Calculated properties

rev-vdW-DF2 gives the loss of one O atom from adsorbed MoO2Br2 to the Mo(110) surface, leaving MoOBr2* and O*, at a hydrogen precoverage of 10.7 atoms per nm² (1.12 nm² cell) (remark: this method missed its lab check on clean surfaces' barriers; the layer rearranges into a higher form than its reference, and a lower one may exist) an E_TS relative to the gas-phase reactant of -3.91 eV and a ΔE_TS relative to the clean surface (gas-phase reference for both) of 1.17 eV. RPBE//rev-vdW-DF2 gives the reaction Ru(EtCp)(dmpd)* → Ru(EtCp)* + dmpd* on Ru(0001) precovered with 7.5 O per nm² (1.59 nm² cell, dmpd: 2,4-dimethylpentadienyl) (remark: the path may rise further; only an estimate, as no saddle converged) an E_TS relative to the gas-phase reactant of 2.57 eV. optB88-vdW//rev-vdW-DF2 predicts that the splitting of adsorbed O2 into 2 adsorbed oxygen atoms on the rhodium (111) surface carrying 1.3 cyclopentadienyl groups per square nanometer (1.57 nm² cell) (remark: the same calculation in rev-vdW-DF2 missed its lab check on clean surfaces' barriers; any barrier to entering the layer is left out) has an E_TS relative to the gas-phase reactant of -1.83 eV. rev-vdW-DF2 predicts that the reaction O2* → 2 O* on Ir(111) precovered with 1.9 (MeCp) per nm² (1.61 nm² cell) (remark: this method missed its lab check on clean surfaces' barriers; any barrier to entering the layer is left out) has an E_TS relative to the gas-phase reactant of -1.67 eV. optB88-vdW//rev-vdW-DF2 gives bond cleavage in adsorbed SiCl3N(C(CH3)(NCH(CH3)2))(CH(CH3)2) yielding the adsorbates SiCl2N(C(CH3)(NCH(CH3)2))(CH(CH3)2) and Cl on NiSi(111) with mixed Ni/Si termination (remark: the same calculation in rev-vdW-DF2 missed its lab check) an E_TS relative to the gas-phase reactant of -0.63 eV. RPBE//rev-vdW-DF2 gives Br atom transfer from adsorbed SiBrCl3 to the Si-terminated NbSi2(10-12) surface, leaving SiCl3* an E_TS relative to the gas-phase reactant of 0.86 eV. optB88-vdW//rev-vdW-DF2 gives the reaction AlCpI2* → AlI2* + (Cp)* on Al-terminated θ-CuAl2(001) (remark: the same calculation in rev-vdW-DF2 missed its lab check) an E_TS relative to the gas-phase reactant of -1.82 eV. RPBE//rev-vdW-DF2 gives the reaction AlH2(Me-amd)* → AlH(Me-amd)* + H* on Al/Ir-terminated IrAl(110) (Me-amd: N,N'-dimethylacetamidinate) an E_TS relative to the gas-phase reactant of -2.92 eV.